{"compound": "layered perovskite Sr2RuO4", "space_group": "I4/mmm", "system": "(001) surface, 19.0 Å film", "method": "HSE06", "computed band gap [eV]": 0.00}